Simulation summary

At the r2SCAN+rVV10 level, one Zn atom on free-standing monolayer 1H-WS2 with one S vacancy in the upper face (at the transition state for passing through) shows a deformation energy of the sheet of 6.91 eV.

At the r2SCAN+rVV10 level, single Fe atom on S-deficient freestanding monolayer 1T-SnS2, with a closest pair of S atoms removed from the top and bottom surfaces (at the first-order saddle point of the penetration path) shows a deformation energy of the sheet of 2.70 eV.

At the r2SCAN+rVV10 level, lone In atom on a substrate-free pristine 1H-MoSe2 single layer (at the first-order saddle point of the penetration path) shows a deformation energy of the sheet of 6.30 eV.

At the r2SCAN+rVV10 level, one V atom on free-standing monolayer h-BN with a single N vacancy (at the transition state for passing through) (remark: the top is a crossing of two electronic states) shows a deformation energy of the sheet of 5.81 eV.

According to r2SCAN+rVV10, a single Na adatom on free-standing monolayer h-BN containing a B monovacancy with its 3 edge atoms substituted by O (at the first-order saddle point of the penetration path) has a deformation energy of the sheet of 2.77 eV.

At the rev-vdW-DF2 level, single Mg atom on S-deficient freestanding monolayer 1H-NbS2, one S atom removed from the top surface (at the first-order saddle point of the penetration path) shows a deformation energy of the sheet of 3.74 eV.

At the r2SCAN+rVV10 level, one Cu atom on defective free-standing monolayer 1H-MoS2 (a single V_S in the upper face) under 6% biaxial tension (at the first-order saddle point of the penetration path) shows a deformation energy of the sheet of 1.58 eV.

According to r2SCAN+rVV10, single Mg atom on freestanding pristine monolayer GaSe (at the first-order saddle point of the penetration path) has a deformation energy of the sheet of 1.33 eV.

At the r2SCAN+rVV10 level, single Ir atom on suspended pristine single-layer 1H-WSe2, 4% biaxial tension applied (at the first-order saddle point of the penetration path) shows a deformation energy of the sheet of 0.90 eV.

At the r2SCAN+rVV10 level, single Cr atom on suspended graphene with a hexavacancy (one C6 ring missing) whose 6 rim atoms are each saturated with one H (at the first-order saddle point of the penetration path) shows a deformation energy of the sheet of 3.22 eV.

At the r2SCAN+rVV10 level, single Ru atom on S-deficient freestanding monolayer 1T-SnS2, with a closest pair of S atoms removed from the top and bottom surfaces (at the first-order saddle point of the penetration path) shows a deformation energy of the sheet of 4.32 eV.

At the r2SCAN+rVV10 level, single Sc atom on a freestanding h-BN sheet, one layer thick, with one N atom removed (at the first-order saddle point of the penetration path) shows a deformation energy of the sheet of 6.60 eV.

According to r2SCAN+rVV10, one Rh atom on a free-standing 1H-MoSe2 sheet with a MoSe3 vacancy complex cut from the top side, three Se neighbours of the missing Mo being absent (at the first-order saddle point of the penetration path) has a deformation energy of the sheet of 1.19 eV.

At the r2SCAN+rVV10 level, one Rh atom on free-standing graphene with a six-atom hole (one ring) whose 6 rim atoms each carry one F (at the transition state for passing through) shows a deformation energy of the sheet of 2.73 eV.

According to r2SCAN+rVV10, single Rh atom on freestanding pristine monolayer 1T-HfS2 (at the first-order saddle point of the penetration path) has a deformation energy of the sheet of 2.61 eV.

According to r2SCAN+rVV10, lone copper atom on a free-standing one-layer 1T-SnS2 membrane with one missing S atom in the top face (at the first-order saddle point of the penetration path) has a deformation energy of the sheet of 1.20 eV.

At the r2SCAN+rVV10 level, one Pd atom on free-standing monolayer 1T-TiS2 with two S vacancies, one in each face and as close as they can be (at the transition state for passing through) shows a deformation energy of the sheet of 0.59 eV.

According to r2SCAN+rVV10, Cu adatom on freestanding pristine h-BN monolayer, biaxially stretched by 2% (at the first-order saddle point of the penetration path) has a deformation energy of the sheet of 10.12 eV.

At the r2SCAN+rVV10 level, single Mg atom on a freestanding h-BN sheet, one layer thick, with one N atom removed (at the first-order saddle point of the penetration path) shows a deformation energy of the sheet of 6.66 eV.

According to r2SCAN+rVV10, one Cu atom on free-standing monolayer 1H-MoTe2 with two Te vacancies, one in each face and as close as they can be (at the transition state for passing through) has a deformation energy of the sheet of 2.24 eV.

At the r2SCAN+rVV10 level, lone manganese atom on a free-standing one-layer 1T-SnS2 membrane with one missing S atom in the top face (at the first-order saddle point of the penetration path) shows a deformation energy of the sheet of 5.42 eV.

At the rev-vdW-DF2 level, one Cr atom on free-standing monolayer 1H-TaS2 with one S vacancy in the upper face (at the transition state for passing through) shows a deformation energy of the sheet of 3.80 eV.

According to rev-vdW-DF2, single Zn atom on S-deficient freestanding monolayer 1H-NbS2, one S atom removed from the top surface (at the first-order saddle point of the penetration path) has a deformation energy of the sheet of 2.81 eV.

At the r2SCAN+rVV10 level, one Na atom on free-standing monolayer 1H-WS2 with two neighbouring empty S columns (at the transition state for passing through) shows a deformation energy of the sheet of 2.40 eV.

At the r2SCAN+rVV10 level, one Co atom on free-standing pristine monolayer 1T-ZrS2 (at the transition state for passing through) shows a deformation energy of the sheet of 1.79 eV.

According to r2SCAN+rVV10, atomic Ne (one atom) on free-standing graphene with a single-ring hexavacancy lined by 6 N atoms in place of its rim carbons (at the TS for diffusion through the layer) has a deformation energy of the sheet of 0.00 eV and a net spin moment of 0.00 μB.

According to rev-vdW-DF2, single Ti atom on S-deficient freestanding monolayer 1H-NbS2, one S atom removed from the top surface (at the first-order saddle point of the penetration path) has a deformation energy of the sheet of 4.31 eV.

At the r2SCAN+rVV10 level, one Sn atom on free-standing monolayer 1H-MoS2 with one S vacancy in the upper face (at the transition state for passing through) shows a deformation energy of the sheet of 8.60 eV.

According to r2SCAN+rVV10, lone Hf atom on a substrate-free pristine 1H-MoSe2 single layer (at the first-order saddle point of the penetration path) (remark: the top is a crossing of two electronic states; a lower path may be missing; the highest hop lies on one face, not in the crossing) has a deformation energy of the sheet of 1.08 eV.

According to r2SCAN+rVV10, lone Re atom on a substrate-free pristine 1H-MoSe2 single layer (at the first-order saddle point of the penetration path) has a deformation energy of the sheet of 2.94 eV.

At the r2SCAN+rVV10 level, one Ir atom on suspended single-layer 1H-MoS2 with a pair of neighbouring V_S in the upper face (at the first-order saddle point of the penetration path) (remark: the highest hop lies on one face, not in the crossing) shows a deformation energy of the sheet of 0.18 eV.

According to r2SCAN+rVV10, single Ni atom on suspended graphene with a hexavacancy (one C6 ring missing) whose 6 rim atoms are each saturated with one H (at the first-order saddle point of the penetration path) has a deformation energy of the sheet of 1.02 eV.